Calculated properties

reaction Ru(EtCp)(dmpd)* + H* → Ru(EtCp)* + Hdmpd* on Ru(0001), Hdmpd: 2,4-dimethyl-1,3-pentadiene, dmpd: 2,4-dimethylpentadienyl by harmonic transition-state theory on optB88-vdW//rev-vdW-DF2 (remark: the same calculation in rev-vdW-DF2 missed its lab check on barriers; an adsorbed state has a lower form, perhaps behind a barrier; the path may rise further; only an estimate, as no saddle converged) -> log₁₀(k_1/s⁻¹), forward step, per site with θ = 1 for each adsorbed reactant, T = 200 °C 1.3, log₁₀(k_1/s⁻¹), forward step, per site with θ = 1 for each adsorbed reactant, T = 300 °C 3.2, log₁₀(k_1/s⁻¹), forward step, per site with θ = 1 for each adsorbed reactant, T = 400 °C 4.5